Simulation summary

Gd3O(CO3)3(OH) (C2), site: Gd6
functional: PBEsol, at the excited state's structure
depth of the Ce³⁺ 5d level below the conduction band minimum: 1.26 eV

Lu8Ca3SrO16 (Pmn21), site: Ca1
functional: r²SCAN+U, at the excited state's structure
depth of the Ce³⁺ 5d level below the conduction band minimum: 0.92 eV

Gd4Si3O12 (R3)
functional: r²SCAN+U, at the excited state's structure
depth of the Ce³⁺ 5d level below the conduction band minimum: 0.70 eV

AlLaBr6 (P-1)
functional: r²SCAN+U, at the excited state's structure
depth of the Ce³⁺ 5d level below the conduction band minimum: 0.75 eV

strontium thioaluminate (Fddd)
functional: r²SCAN+U, at the excited state's structure
depth of the Ce³⁺ 5d level below the conduction band minimum: 1.64 eV

GdNaCs2HF5 (Amm2), site: Gd1
functional: r²SCAN+U, at the excited state's structure
depth of the Ce³⁺ 5d level below the conduction band minimum: 1.19 eV

lanthanum oxybromide (P4/nmm)
functional: r²SCAN+U, at the excited state's structure
depth of the Ce³⁺ 5d level below the conduction band minimum: 0.31 eV

monocalcium aluminate (P21/m)
functional: r²SCAN+U, at the excited state's structure
depth of the Ce³⁺ 5d level below the conduction band minimum: 1.06 eV

calcium silicon nitride (P212121)
functional: PBEsol, at the excited state's structure
depth of the Ce³⁺ 5d level below the conduction band minimum: 0.86 eV